[transition-state theory on rev-vdW-DF2//r2SCAN+rVV10] amorphous Ta2O5 with 4.7 OH/nm², methoxo(methyl)bis(methylcyclopentadienyl)hafnium adsorbed, slab cell with a surface area of 1.27 nm² (remark: not checked against measurements; one patch of a glass that a learned potential made; the adsorbed molecule has a nearly broken bond; the slab has a lower form): molecular desorption activation energy from the local Arrhenius slope at 250 °C = 1.50 eV, log10[k_des,mol (s⁻¹)] at 150 °C = 3.9, log10[k_des,mol (s⁻¹)] at 250 °C = 7.3, log10[k_des,mol (s⁻¹)] at 350 °C = 9.6, log10[k_des,mol (s⁻¹)] at 450 °C = 11.3